Computed values

We ran TASK on ordered RuAs1.5P0.5 [Pm, #6] (+2.4% biaxial strain in the (001) plane) and found that its theoretical minimum direct band gap is 0.939 eV.
In the lab, HgI2 (red, P42/nmc) shows a band gap of 2.2 eV (approximate value). When β-mercuric iodide is calculated with GW (G0W0 from PBE), the theoretical minimum direct band gap is 3.438 eV.
We ran r2SCAN+D3(BJ) on Al4GaInSe6 [Cm, #8] (+3.38% shear strain between [010] and [001]) and found that its theoretical minimum direct band gap is 2.059 eV.
We ran HSE06+D3 on Sb2Se2Te [R-3m, #166] and found that its theoretical minimum direct band gap is 0.883 eV.
We ran DFT-HSE06 on Au2PbSiSe4 [I222, #23] (on the lattice of BaAu2SiSe4) and found that its theoretical minimum direct band gap is 1.244 eV and its hole effective mass (harmonic mean over directions) is 0.561 m_e.
We ran HSE12s on Zn3Mg3Se2Te4 [P3m1, #156] and found that its theoretical minimum direct band gap is 2.421 eV.
When C6H4BrNO [P2_1, #4] is calculated with DD-RSH-CAM, the theoretical minimum direct band gap is 4.132 eV.
We ran evGW0@PBEsol on C9H7N5 [P-1, #2] (at 3 GPa) and found that its theoretical minimum direct band gap is 5.949 eV.